Relaxed structures from a DFT study of Co on Al's site in Ga3AlP4 (P-43m)

They can include metastable forms and reference structures, such as a clean host or a free molecule. Learned potentials proposed many of the starting structures, and made any amorphous part.

A periodic cell (Al11CoGa36P48, atomic moments summing to 1.8 μB), relaxed in r2SCAN:
96
Lattice="5.4595 10.9189 5.4595 5.4595 5.4595 -10.9189 -5.4595 10.9189 -5.4595" pbc="T T T"
P 1.298 17.685 -15.057
Ga 0.006 13.67 -13.668
Ga 2.708 16.404 -13.667
P 1.368 15.019 -12.286
Ga 2.762 8.178 -10.94
Al -0.004 10.924 -10.915
Al 5.461 10.92 -10.914
Ga 2.728 13.652 -10.921
Al 0.002 16.377 -10.921
Ga 2.732 19.11 -10.922
P 4.098 9.553 -9.554
P 1.363 12.285 -9.552
P -1.367 15.015 -9.55
P 4.095 15.017 -9.555
P 1.363 17.745 -9.557
P 4.096 20.476 -9.556
Ga 2.778 5.474 -8.233
Ga 0.001 8.192 -8.193
Ga 5.48 8.182 -8.206
Ga 2.733 10.918 -8.19
Ga -0.006 13.647 -8.182
Ga 5.466 13.655 -8.187
Ga 2.73 16.381 -8.189
Ga 5.463 19.111 -8.191
Ga 2.732 21.846 -8.195
Ga -2.772 10.92 -8.149
P 4.105 6.83 -6.828
P 1.365 9.557 -6.826
P 6.827 9.557 -6.828
P -1.377 12.281 -6.813
P 4.098 12.287 -6.826
P 1.362 15.017 -6.822
P 6.834 15.025 -6.831
P 4.098 17.746 -6.822
P 1.366 20.479 -6.829
P 6.827 20.471 -6.82
P 4.095 23.211 -6.829
Ga 2.73 2.735 -5.461
Al 0.012 5.468 -5.468
Ga 2.737 8.195 -5.464
Co -5.451 10.923 -5.46
Al -0.005 10.916 -5.455
Al 5.471 10.928 -5.466
Ga 2.73 13.649 -5.459
Ga 8.218 13.673 -5.471
Al -0.01 16.375 -5.458
Al 5.468 16.379 -5.461
Ga 2.728 19.11 -5.46
Ga -2.76 13.629 -5.444
P 9.636 15.053 -4.168
P 1.367 6.831 -4.096
P -1.374 9.56 -4.093
P 4.101 9.564 -4.097
P 1.362 12.287 -4.098
P 6.837 12.301 -4.103
P -1.377 15.008 -4.096
P 4.095 15.021 -4.098
P 1.358 17.746 -4.099
P 6.834 17.752 -4.107
P 4.071 20.481 -4.078
Ga -0.012 2.721 -2.708
Ga -2.728 5.462 -2.731
Ga 2.727 5.46 -2.728
Ga -0.005 8.196 -2.731
Ga 5.461 8.191 -2.733
Ga 2.732 10.926 -2.732
Ga -0.005 13.651 -2.729
Ga 5.465 13.655 -2.736
Ga 2.728 16.385 -2.731
Ga 0.004 19.121 -2.723
P 1.361 4.092 -1.36
P -1.363 6.825 -1.363
P 4.093 6.827 -1.365
P 1.366 9.561 -1.368
P -1.366 12.283 -1.367
P 4.101 12.291 -1.366
P 1.364 15.017 -1.368
P 6.848 15.024 -1.389
P -1.362 17.742 -1.371
P 4.094 17.749 -1.366
P 1.282 20.495 -1.297
Ga 2.73 8.195 0.002
Al 0.002 10.925 0.002
Al 5.46 10.92 0
Ga 2.73 13.654 0
Al 0.001 16.383 -0.001
Ga 2.712 19.128 -0.009
P 1.365 6.829 1.364
P 4.093 9.561 1.365
P 1.371 12.287 1.365
P 6.815 12.287 1.37
P 4.103 15.012 1.363
P 1.369 17.742 1.364
Ga 2.731 5.461 2.729
Ga 2.759 10.949 2.748
P 4.155 12.224 4.153

A periodic cell (Al11CoGa36P48, charge +2), relaxed in r2SCAN:
96
Lattice="5.4595 10.9189 5.4595 5.4595 5.4595 -10.9189 -5.4595 10.9189 -5.4595" pbc="T T T"
Ga 0.027 13.68 -13.666
P 1.357 15.027 -12.281
Ga 2.754 8.182 -10.875
Al 0.006 10.938 -10.916
Ga 2.74 13.66 -10.913
Al 0.004 16.389 -10.902
Al 5.463 16.39 -10.914
Ga 2.731 19.109 -10.922
Al 5.457 21.828 -10.919
Co 5.474 27.262 -10.901
P 4.101 9.574 -9.551
P 1.363 12.305 -9.553
P 4.09 15.037 -9.551
P 1.367 17.757 -9.554
P 4.093 20.476 -9.552
P 6.816 23.204 -9.559
P -1.373 15.026 -9.548
Ga 2.735 5.508 -8.194
Ga -0.009 8.214 -8.18
Ga 5.428 8.182 -8.205
Ga 2.725 10.945 -8.182
Ga 8.179 10.926 -8.197
Ga -2.736 10.969 -8.184
Ga 0.003 13.675 -8.185
Ga 5.452 13.663 -8.199
Ga 2.725 16.394 -8.183
Ga 5.463 19.113 -8.185
Ga 2.729 21.846 -8.196
P 4.101 6.829 -6.816
P 6.829 9.537 -6.85
P 1.368 9.567 -6.831
P -1.357 12.289 -6.817
P 4.102 12.302 -6.825
P 1.366 15.029 -6.812
P 6.819 15.034 -6.821
P 4.092 17.76 -6.822
P 1.367 20.481 -6.828
P 6.85 20.453 -6.814
P 4.092 23.228 -6.846
Ga 2.738 2.756 -5.468
Al 0.001 5.481 -5.453
Ga 2.732 8.216 -5.457
Al 0.015 10.93 -5.454
Al 5.465 10.925 -5.478
Ga -2.746 13.643 -5.491
Ga 2.728 13.656 -5.454
Ga 8.201 13.678 -5.492
Al -0.02 16.384 -5.452
Al 5.44 16.39 -5.457
Ga 2.719 19.114 -5.459
Ga -2.752 8.223 -5.43
P -4.213 12.191 -4.214
P 9.629 15.127 -4.181
P 1.366 6.846 -4.097
P -1.364 9.569 -4.1
P 4.106 9.569 -4.093
P 1.365 12.298 -4.091
P 6.847 12.308 -4.109
P -1.391 14.997 -4.088
P 4.09 15.023 -4.09
P 1.349 17.767 -4.071
P 6.814 17.752 -4.097
P 4.07 20.485 -4.085
Ga 0.042 2.723 -2.706
Ga -2.722 5.469 -2.721
Ga 2.735 5.486 -2.733
Ga 0.005 8.201 -2.719
Ga 5.463 8.196 -2.731
Ga -2.748 10.901 -2.747
Ga 2.735 10.934 -2.734
Ga -0.004 13.649 -2.727
Ga 5.456 13.653 -2.738
Ga 2.721 16.387 -2.728
Ga -0.037 19.136 -2.717
P 1.367 4.114 -1.358
P -1.365 6.837 -1.364
P 4.093 6.842 -1.357
P 1.366 9.577 -1.369
P -1.384 12.286 -1.384
P 4.095 12.299 -1.365
P 1.365 15.017 -1.365
P 6.831 15.024 -1.388
P -1.361 17.748 -1.359
P 4.068 17.771 -1.365
P 1.272 20.591 -1.288
Al 0.004 5.485 0.004
Ga 2.717 8.202 -0.008
Al 5.46 10.929 -0.017
Ga 2.732 13.653 0.005
P 1.368 6.844 1.369
P 4.096 9.573 1.36
P 1.391 12.292 1.392
P 6.82 12.293 1.356
P 4.104 14.994 1.39
Ga 2.755 10.902 2.757
P 4.236 12.169 4.234

A periodic cell (Al11CoGa36P48, charge -2, atomic moments summing to 1.8 μB), relaxed in r2SCAN:
96
Lattice="5.4595 10.9189 5.4595 5.4595 5.4595 -10.9189 -5.4595 10.9189 -5.4595" pbc="T T T"
P 1.254 17.654 -15.097
Ga 2.675 16.422 -13.7
Ga 2.742 21.844 -13.632
P 4.092 12.278 -12.284
P 1.357 15.013 -12.302
Al 5.456 10.899 -10.919
Ga 2.717 13.651 -10.932
Al -0.009 16.364 -10.932
Ga 2.733 19.109 -10.925
P 4.096 9.537 -9.557
P 1.359 12.275 -9.563
P -1.374 15.006 -9.552
P 4.093 15.009 -9.558
P 1.36 17.736 -9.564
P 4.091 20.476 -9.555
P 6.816 23.219 -9.561
Ga 5.503 8.144 -8.227
Ga 2.738 10.904 -8.203
Ga -0.016 13.625 -8.187
Ga 5.472 13.653 -8.181
Ga 2.729 16.374 -8.191
Ga 0 19.097 -8.188
Ga 5.465 19.107 -8.197
Ga 2.726 21.839 -8.182
Ga 8.173 21.84 -8.201
Ga 5.404 24.613 -8.236
Ga 8.24 16.419 -8.135
P 4.096 6.816 -6.836
P 1.365 9.546 -6.831
P 6.823 9.556 -6.826
P -1.38 12.272 -6.819
P 4.1 12.275 -6.827
P 1.361 14.997 -6.834
P 6.841 15.008 -6.82
P 4.105 17.731 -6.83
P 1.364 20.462 -6.821
P 6.824 20.47 -6.831
P 4.095 23.205 -6.825
P 9.632 17.658 -6.72
Ga 2.734 8.169 -5.471
Al -0.013 10.903 -5.466
Al 5.47 10.914 -5.455
Ga 2.732 13.637 -5.459
Al -0.005 16.354 -5.461
Al 5.479 16.367 -5.457
Ga 2.738 19.091 -5.459
Ga 8.227 19.066 -5.505
Al 5.459 21.825 -5.478
Ga -2.786 13.589 -5.409
Ga 8.24 13.694 -5.404
Ga 2.713 24.541 -5.446
P 9.621 15.12 -4.161
P 1.357 6.818 -4.096
P 4.092 9.547 -4.097
P -1.382 9.553 -4.1
P 1.354 12.277 -4.099
P 6.828 12.286 -4.097
P -1.379 15.004 -4.097
P 4.1 15.001 -4.097
P 1.364 17.719 -4.114
P 6.843 17.733 -4.102
P 4.11 20.46 -4.108
Ga 8.215 16.326 -2.754
Ga 2.713 5.443 -2.719
Ga -0.014 8.191 -2.737
Ga 2.729 10.916 -2.729
Ga -0.009 13.649 -2.726
Ga 5.464 13.633 -2.718
Ga 2.738 16.374 -2.734
Ga 0.045 19.114 -2.711
Ga 5.471 19.082 -2.746
Ga 2.721 21.788 -2.716
P 1.358 4.074 -1.36
P 4.091 6.816 -1.36
P 1.362 9.55 -1.366
P -1.373 12.274 -1.372
P 4.092 12.273 -1.353
P 1.365 15.015 -1.368
P 6.822 14.997 -1.351
P 4.117 17.719 -1.367
P -1.357 17.757 -1.357
P 1.372 20.467 -1.361
Co 0.056 21.749 -0.064
Ga 2.736 8.193 0.015
Al -0.002 10.923 0
Al 5.462 10.905 0.018
Ga 2.723 13.646 0.008
Al 5.458 16.348 0.006
Al 0.002 16.387 0.001
Ga 2.721 19.108 -0.038
P 1.363 6.818 1.364
P 4.1 9.548 1.384
P 1.37 12.271 1.37
P 6.816 12.268 1.387
P 4.09 15.001 1.377
Ga 5.408 13.591 2.783

A periodic cell (Al11CoGa36P48, charge -1, atomic moments summing to 2.5 μB), relaxed in r2SCAN:
96
Lattice="5.4595 10.9189 5.4595 5.4595 5.4595 -10.9189 -5.4595 10.9189 -5.4595" pbc="T T T"
P 1.364 15.014 -12.295
Ga 2.725 13.649 -10.927
Al 0 16.37 -10.928
Ga 2.732 19.109 -10.923
P 4.095 9.547 -9.557
P 1.362 12.281 -9.56
P -1.366 15.013 -9.555
P 4.095 15.011 -9.557
P 1.362 17.742 -9.559
P 4.096 20.472 -9.554
Ga 5.484 8.16 -8.216
Ga 2.733 10.912 -8.196
Ga -0.007 13.638 -8.187
Ga 5.467 13.651 -8.185
Ga 2.731 16.376 -8.191
Ga 5.465 19.107 -8.187
Ga 2.731 21.84 -8.189
Ga 5.434 24.588 -8.211
P 4.099 6.82 -6.83
P 1.364 9.553 -6.827
P 6.824 9.552 -6.833
P -1.37 12.279 -6.821
P 4.098 12.28 -6.826
P 1.361 15.013 -6.828
P 6.834 15.014 -6.825
P 4.098 17.739 -6.823
P 1.364 20.471 -6.828
P 6.832 20.469 -6.823
P 4.097 23.2 -6.821
Ga 2.732 8.179 -5.467
Al -0.008 10.911 -5.46
Al 5.466 10.912 -5.463
Ga 2.73 13.644 -5.463
Al -0.002 16.371 -5.454
Al 5.469 16.371 -5.46
Ga 2.733 19.105 -5.457
Ga 8.217 19.077 -5.483
Al 5.459 21.827 -5.463
Ga -2.756 13.62 -5.436
Ga 8.214 13.67 -5.435
P 1.36 6.821 -4.099
P -1.375 9.556 -4.097
P 4.092 9.553 -4.099
P -4.144 12.234 -4.146
P 1.361 12.282 -4.099
P 6.821 12.283 -4.099
P -1.373 15.012 -4.096
P 4.092 15.012 -4.096
P 9.597 15.055 -4.137
P 1.362 17.742 -4.099
P 6.83 17.738 -4.1
P 4.095 20.472 -4.092
Ga -2.754 10.945 -2.754
Ga 8.214 16.354 -2.753
Ga 2.724 5.453 -2.727
Ga -0.008 8.19 -2.737
Ga 5.456 8.184 -2.73
Ga 2.728 10.917 -2.729
Ga -0.003 13.649 -2.729
Ga 5.462 13.646 -2.727
Ga -2.722 16.385 -2.722
Ga 2.731 16.38 -2.729
Ga 0.026 19.13 -2.705
Ga 5.464 19.098 -2.736
Ga 2.707 21.814 -2.706
P 1.363 4.087 -1.366
P -1.363 6.821 -1.365
P 4.094 6.82 -1.361
P 1.361 9.552 -1.366
P -1.363 12.281 -1.365
P 4.097 12.279 -1.362
P 1.365 15.013 -1.364
P 6.828 15.013 -1.366
P 4.099 17.741 -1.363
P -1.358 17.752 -1.36
P 1.324 20.515 -1.323
Al 0 5.448 -0.001
Ga 2.733 8.192 0.007
Al 0.002 10.921 0.002
Al 5.46 10.911 0.009
Ga 2.732 13.648 0.005
Ga 8.184 13.639 0.003
Al 0.001 16.382 0.001
Al 5.457 16.368 -0.001
Ga 2.708 19.127 -0.026
Co 0.004 21.82 0.003
P 1.361 6.822 1.361
P 4.095 9.554 1.373
P 1.366 12.282 1.365
P 6.821 12.279 1.369
P 4.097 15.01 1.371
P 1.36 17.752 1.36
Ga 2.722 16.382 2.722
Ga 2.758 10.945 2.757
Ga 5.437 13.617 2.757
P 4.149 12.229 4.148

A periodic cell (Al11CoGa36P48, charge +1, atomic moments summing to 1 μB), relaxed in r2SCAN:
96
Lattice="5.4595 10.9189 5.4595 5.4595 5.4595 -10.9189 -5.4595 10.9189 -5.4595" pbc="T T T"
Ga 0.014 13.687 -13.669
P 1.373 15.016 -12.276
P 4.094 23.212 -12.282
Co 5.456 5.471 -10.919
Al 0 10.936 -10.919
Ga 2.738 13.649 -10.913
Al 0.007 16.377 -10.914
Ga 2.727 19.106 -10.919
P 4.098 9.545 -9.56
P 1.368 12.287 -9.55
P 4.097 15.021 -9.55
P 1.36 17.747 -9.551
P 4.096 20.477 -9.56
P -1.363 15.016 -9.547
Ga 2.744 5.488 -8.209
Ga -0.005 8.204 -8.183
Ga 5.445 8.151 -8.219
Ga -2.743 10.948 -8.17
Ga 2.732 10.919 -8.187
Ga 0.008 13.661 -8.183
Ga 5.46 13.653 -8.189
Ga 2.729 16.386 -8.186
Ga 8.191 16.403 -8.183
Ga 5.455 19.113 -8.186
Ga 2.736 21.848 -8.2
P 6.825 9.532 -6.851
P 4.099 6.821 -6.818
P 1.371 9.556 -6.824
P -1.353 12.282 -6.818
P 4.098 12.288 -6.825
P 1.363 15.031 -6.813
P 6.822 15.035 -6.829
P 9.618 17.65 -6.751
P 4.087 17.753 -6.816
P 1.366 20.488 -6.83
P 6.832 20.468 -6.821
P 4.095 23.223 -6.84
Ga 2.738 2.746 -5.464
Al 0.003 5.473 -5.457
Ga 2.736 8.2 -5.455
Al 0.009 10.917 -5.451
Al 5.472 10.922 -5.479
Ga -2.753 13.615 -5.471
Ga 2.728 13.656 -5.459
Ga 8.211 13.694 -5.479
Al 5.45 16.386 -5.458
Ga 2.719 19.12 -5.457
Ga 8.2 19.093 -5.463
Ga -2.741 8.225 -5.445
Al -0.016 16.385 -5.443
P -4.153 12.158 -4.158
P 9.642 15.108 -4.163
P 1.372 6.826 -4.092
P -1.352 9.556 -4.084
P 4.106 9.57 -4.097
P 1.369 12.288 -4.097
P 6.843 12.309 -4.108
P -1.388 14.995 -4.092
P 4.086 15.028 -4.093
P 1.349 17.773 -4.069
P 6.818 17.752 -4.098
P 4.078 20.483 -4.085
Ga 0.001 2.711 -2.711
Ga -2.726 5.468 -2.728
Ga 2.733 5.46 -2.726
Ga 0.009 8.187 -2.72
Ga 5.461 8.197 -2.73
Ga -2.726 10.917 -2.728
Ga 2.733 10.925 -2.729
Ga 0 13.647 -2.731
Ga 5.457 13.658 -2.738
Ga 2.718 16.39 -2.721
Ga -0.022 19.159 -2.698
P 1.361 4.086 -1.358
P -1.358 6.824 -1.358
P 4.096 6.83 -1.36
P 1.37 9.561 -1.361
P -1.364 12.288 -1.364
P 4.103 12.29 -1.369
P 1.36 15.017 -1.362
P 6.833 15.021 -1.381
P 4.083 17.761 -1.362
P 1.302 20.569 -1.267
Al 0.004 5.459 0.005
Ga 2.73 8.193 0.002
Al 0.003 10.924 0.004
Al 5.462 10.926 -0.003
Ga 2.735 13.653 -0.002
Al 0.002 16.387 0.002
P 1.365 6.831 1.366
P 4.089 9.576 1.367
P 1.365 12.298 1.365
P 6.823 12.292 1.364
P 4.102 15.004 1.376
P 1.368 17.751 1.366
Ga 2.725 5.461 2.726
